| crystal | case | functional | remark | result |
|---|---|---|---|---|
| R-3m KPrO2(10-14) covered by Cmcm zirconium disilicide (010) | - | r²SCAN+rVV10 with HSE06 band edges | this method failed a lab check: a barrier's change between two metals on one substrate; 4f levels left out | Schottky barrier Φ_n 1.10 eV; Schottky barrier Φ_p 3.92 eV |
| Fd-3m cobalt(II,III) oxide (111) covered by R-3m PtCoO2(0001) | - | r²SCAN+rVV10 with HSE06 band edges | this method failed a lab check: a barrier's change between two metals on one substrate | Schottky barrier Φ_n 1.14 eV; Schottky barrier Φ_p 2.06 eV |
| molybdenum disulfide monolayer channel with an amorphous La0.6Al0.4O1.5 dielectric | - | r²SCAN with hybrid band edges | a learned potential made the glass; this method failed its lab check | electron barrier from the semiconductor into the insulator 3.421 eV; hole barrier from the semiconductor into the insulator 0.458 eV |
| I4/mmm Na2HgO2(001) covered by Pnma platinum silicide (011) | - | r²SCAN+rVV10 with HSE06 band edges | this method failed a lab check: a barrier's change between two metals on one substrate | Schottky barrier Φ_n 1.79 eV; Schottky barrier Φ_p 1.01 eV |
| Mg substituting for Ga at the Pd(001)/GaN(0001) interface | 1.42 x 10^14 cm^-2 | r2SCAN meta-GGA | the cell has a built-in field; a lone dopant may differ; an idealized interface; this method failed its lab check on Si and Ge | n-type Schottky barrier height 1.48 eV; Schottky barrier height to p-type material, φ_Bp 0.87 eV |
| TiPt8/cadmium telluride (001) metal-semiconductor junction | - | r²SCAN with HSE06 band edges | this method failed its lab check | Schottky barrier Φ_n 0.58 eV; Schottky barrier Φ_p 0.66 eV |
| VSi2 on ZnO(0001) | - | r²SCAN with HSE06 band edges | this method failed its lab check | Schottky barrier Φ_n -0.72 eV; Schottky barrier Φ_p 3.22 eV |
| chromium(110)/aluminum nitride (10−10) | - | r²SCAN+rVV10 with HSE06 band edges | - | Schottky barrier Φ_n 2.91 eV |
| Er3Si5/silicon(001) metal-semiconductor junction, with Be segregation | - | r²SCAN with HSE06 band edges | this method failed its lab check; 4f levels left out | Schottky barrier Φ_n 0.18 eV; Schottky barrier Φ_p 0.94 eV |
| SrVO3/silicon(001) metal-semiconductor junction | - | r²SCAN with HSE06 band edges | this method failed its lab check | Schottky barrier Φ_n 0.40 eV; Schottky barrier Φ_p 0.72 eV |
| Zr2Rh on Si(110) | - | r²SCAN with HSE06 band edges | this method failed its lab check | Schottky barrier Φ_n 0.29 eV; Schottky barrier Φ_p 0.83 eV |
| Pb(001) on SiO2(0001) (quartz structure) | - | r²SCAN+rVV10 with HSE06 band edges | - | Schottky barrier Φ_n 1.83 eV |